compound	symmetry	case	method	remark	result
Ag1 Br6 Gd1 Na2	R3̄	-	r2SCAN+rVV10	-	shear modulus μ 10 GPa; Young's modulus E 25 GPa
Be3 Fe1	Pm3̄m	-	DFT-r2SCAN	-	E_form -0.16 eV per atom
delafossite CuScO₂	R3̄m	(011̄2) surface plane	DFT-r2SCAN	-	surface formation energy 0.86 J/m²
Hf2 In1 N1	P6₃/mmc	He in an interstitial position	DFT-r2SCAN	-	binding energy of a single interstitial He atom -3.11 eV; relaxation volume of one He interstitial 5.6 Å3; net cell magnetic moment change ΔM for one added He atom 0.00 μ_B
As1 In1 Se3	Cmc2₁	-	G0W0 from r2SCAN (with r2SCAN's spin-orbit coupling added)	-	calculated minimum direct band gap (G0W0+SOC) 1.67 eV; calculated G₀W₀+SOC gap difference E_g(direct) − E_g(fundamental) 0.46 eV
Bi4 Cs1 Se7	C2/m	-	DFT-HSE06	-	calculated minimum direct energy gap 1.50 eV; calculated E_g (with SOC) 0.96 eV
B4 Cr1 Ho1	Pbam	-	DFT-HSE06	-	E_form -0.67 eV per atom
As1 Eu1 K1 Se3	P2₁/c	(110) surface plane	r2SCAN+rVV10	-	surface formation energy 0.38 J/m²
ScFeGe	P-62m	(10-10) surface	DFT-r2SCAN	on (10−10), C next to Sc, H to Fe and Sc	energy barrier for dissociating gaseous CH₄ on the surface (r²SCAN) 0.635 eV; activation barrier E_a for CH₄(ads) dissociation calculated with the r2SCAN functional 0.95 eV; r2SCAN saddle-point energy for CH₄ dissociation 0.63 eV; r2SCAN energy of CH₄ fragments coadsorbed on neighboring sites -0.25 eV
Fe1 Ni4	Cmmm	(151) surface plane	DFT-r2SCAN	on (151), next to Fe and Ni	r2SCAN energy of H₂O fragments coadsorbed on neighboring sites -1.24 eV
FeZrSbO6	P312	-	DFT-HSE06	-	magnetic moment 0.00 Bohr magnetons per atom
Sc6Cu2Al	Immm	-	r2SCAN+rVV10	-	cell volume per atom 20.4 Å³ per atom
Pt3 Si2 Tm1	Imma	-	DFT-r2SCAN	4f moments left out; the magnetic order is undecided	magnetic moment 0.05 Bohr magnetons per atom
Sr7CaBi12O38	R3	-	r2SCANh	-	E_form -1.54 eV per atom
rhombohedral Ge₄Sb₂Te₇	-	-	DFT-HSE06	-	calculated band gap 0.63 eV
Al1 Co1 Fe2	Immm	-	DFT-r2SCAN	-	compression modulus 158 GPa